With LDA on r²SCAN+rVV10 geometries, we obtain for a TiN(001)/P4mm-PbZr₀.₅Ti₀.₅O₃(001)/TiN(001) capacitor under short-circuit boundary conditions (16 cation planes thick, ending in (Zr,Ti)O2 below and PbO above, ordered alloy, rock-salt TiN strained to fit the film, abrupt single-domain model, at the bottom electrode) (remark: the same calculation in r2SCAN+rVV10 missed its lab check; the electrode is strained by up to 5.5%; sensitive to spin; a band edge may be pinned at the Fermi level; carriers spilled into the film in r2SCAN+rVV10, so barriers and fields reflect a pinned band edge, not the interface; electrons in the film probably pin an interface's barrier; includes any change in the interface's bonding) a ΔφBn on switching P from pointing toward the electrode to pointing away from it of 0.51 eV. Calculations on a P–vacancy defect pair (P(Si)–V(Si)) in HfSiO₄ (space group I4₁/amd) (charge -3, C1 symmetry) with RPBE at r²SCAN's lattice (remark: the structure may be metastable in r2SCAN) yield an interatomic distance d_P–O from the defect P, averaged over 4 adjacent O atoms of 1.544 angstrom. Calculations on Na on Mg's site next to a vacancy of Mg in MgO (space group Fm-3m) (charge +1, spin 2, about C2v symmetry, nucleus: O with 6 Mg at 2.07 to 2.14 Å, 2.81 Å from the atom with the most spin, mean of 2 alike) with HSE yield a ¹⁷O HFC principal value Aii (lowest in magnitude) of 0.92 MHz, a principal component of A(¹⁷O) with the second-largest magnitude of 0.95 MHz, a largest-magnitude principal value of the ¹⁷O hyperfine tensor of -7.16 MHz and a core-polarisation term of the isotropic ¹⁷O HFCC of 2.22 MHz. With r²SCAN, we obtain for Si on Zr's site next to Ti on Zr's site in monoclinic ZrO2 (space group P21/c) (in its lowest form at each charge) (remark: not checked against measurements) a defect relaxation volume in charge state -1 at EF = E_VBM of 1.2 Å³ and a charge-state -1 relaxation volume, Fermi level pinned to the conduction band edge of 1.1 Å³. With GGA-PBEsol, we obtain for the band of the Si-O stretch of OH bonded to Si (the higher in wavenumber of 2 such; 2 modes per cell) at the reacting site after the step O-H* + SiMe3(NMe2) → O-SiMe2(NMe2)* + CH4 on amorphous SiO2 with 4.1 OH per nm² (1.5 nm² cell) (remark: one small patch, and a learned potential made the glass; the product may have lower forms) a mean bond length ⟨r⟩ of the stretching bonds of 1.611 angstrom. Calculations on intact adsorbed SiMe3(NMe2) on clean (111)-oriented Cu₂O surface (coverage 0.81 per nm²) with r²SCAN on r²SCAN+rVV10 geometries (remark: another termination may be more stable; the surface is metastable, as it has a lower form) yield a vacuum level with the adsorbate relative to that of the adsorbate-free surface of -1.19 eV. Calculations on a Sc–vacancy defect pair (Sc(Al)–V(N)) in wurtzite AlN (space group P6₃mc) (charge -2, spin 1/2, about C1 symmetry, nucleus: Sc with 3 N at 2.13 to 2.18 Å, part of the defect and with the most spin) with r²SCAN on HSE06 geometries (remark: not checked against measurements; the sign means little, as η is near 1) yield a ⁴⁵Sc quadrupolar coupling constant CQ of -9.96 MHz. With optB88-vdW//rev-vdW-DF2, we obtain for Al(CH₃)₃ adsorbed on Rh(111) with an Al precoverage of 11.9 nm⁻² (1.01 nm² cell) (remark: the same calculation in rev-vdW-DF2 missed its lab check on clean surfaces; an adsorbed state may be short-lived; the search may have missed a lower arrangement of the layer; it binds differently on the clean surface) a weakening of adsorption relative to the clean surface (positive if weaker) of 1.49 eV.